At the rev-vdW-DF2 level, SiH$_{3}$SiHSiH$_{3}$ on Si-terminated CoSi$_{2}$(111) with 1.8 preadsorbed PF$_{3}$ per nm² (slab cell with a surface area of 1.12 nm²) (remark: an adsorbed state may be short-lived) shows a net QTAIM charge on the adsorbate of 0.06 e, a ΔWF on adsorption of -0.12 eV and a harmonic ν$_{max}$ of the adsorbate of 2186 1/cm. According to rev-vdW-DF2, Sc(Me-amd)3 adsorbed on Al/Sc-terminated Al3Sc(111) precovered with 3.4 C2H5 per nm² (2.03 nm² cell, Me-amd: N,N'-dimethylacetamidinate) has a net QTAIM charge on the adsorbate of -0.54 e, a ΔWF on adsorption of -0.68 eV and a harmonic ν$_{max}$ of the adsorbate of 3084 1/cm. According to rev-vdW-DF2, cyclo-C(CH$_{2}$CH$_{3}$)CH$_{2}$CH$_{2}$CHCH adsorbed on Rh(100) has a net QTAIM charge on the adsorbate of -0.06 e, a ΔΦ upon adsorption (1 adsorbate per 1.16 nm²) of -1.02 eV and a harmonic ν$_{max}$ of the adsorbate of 3027 1/cm. At the rev-vdW-DF2 level, SiH$_{2}$I on NiSi(111), Ni/Si-terminated, precovered with EtCp at 1.9 nm⁻² (slab cell with a surface area of 1.54 nm²) shows a net QTAIM charge on the adsorbate of -0.21 e, a ΔWF on adsorption of 0.30 eV and a harmonic ν$_{max}$ of the adsorbate of 2133 1/cm. According to r2SCAN+rVV10, GaMe3 adsorbed on β-Si3N4(0001) with 6.0 Si-H and 6.0 NH per nm² (intact molecule, surface coverage 0.67 nm^-2) has a net atoms-in-molecules (Bader) charge on the adsorbate of -0.06 e and a change in vacuum level on adsorption of 0.36 eV. According to r2SCAN+rVV10, CO on the fully Ge–H terminated Ge(111) surface (intact molecule, surface coverage 0.80 nm^-2) has a net atoms-in-molecules (Bader) charge on the adsorbate of -0.01 e and a change in vacuum level on adsorption of -0.02 eV. According to rev-vdW-DF2, H2O adsorbed on Ir(111) precovered with 1.9 (EtCp) per nm² (1.61 nm² cell) has a net QTAIM charge on the adsorbate of -0.06 e, a ΔWF on adsorption of 0.11 eV and a harmonic ν$_{max}$ of the adsorbate of 3702 1/cm. At the r2SCAN+rVV10 level, Si(OEt)4 adsorbed on α-cristobalite SiO2(101) with 4.9 F per nm² (intact molecule, surface coverage 0.61 nm^-2) shows a net atoms-in-molecules (Bader) charge on the adsorbate of 0.03 e and a change in vacuum level on adsorption of -0.42 eV. At the rev-vdW-DF2 level, C* on Al/Ru-terminated RuAl(110) shows a net QTAIM charge on the adsorbate of -0.84 e, a ΔΦ upon adsorption (1 adsorbate per 1.01 nm²) of 0.18 eV and a harmonic ν$_{max}$ of the adsorbate of 619 1/cm. At the rev-vdW-DF2 level, adsorbed SiHCl$_{2}$ on Si-terminated Mo$_{3}$Si(110) carrying 5.9 pre-adsorbed I per nm² (slab cell with a surface area of 1.35 nm²) (remark: an adsorbed state may be short-lived) shows a net QTAIM charge on the adsorbate of -0.42 e, a ΔWF on adsorption of 0.29 eV and a harmonic ν$_{max}$ of the adsorbate of 2140 1/cm. At the rev-vdW-DF2 level, SiH$_{3}$SiH$_{2}$SiH$_{2}$ adsorption on the Ru/Si-terminated CsCl-type RuSi(110) surface bearing 7.2 Cl per nm² (slab cell with a surface area of 0.97 nm²) (remark: the surface itself rearranges; the layer rearranges into a higher form than its reference, and a lower one may exist) shows a net QTAIM charge on the adsorbate of 0.48 e, a ΔWF on adsorption of -0.48 eV and a harmonic ν$_{max}$ of the adsorbate of 2149 1/cm. At the rev-vdW-DF2 level, SiH2Cl2 adsorbed on Si-terminated NbSi2(10-12) precovered with 7.8 CH3O per nm² (1.53 nm² cell) (remark: the surface itself rearranges; an adsorbed state may be short-lived; it may split as it lands) shows a net QTAIM charge on the adsorbate of 0.00 e, a ΔWF on adsorption of -0.06 eV and a harmonic ν$_{max}$ of the adsorbate of 2214 1/cm.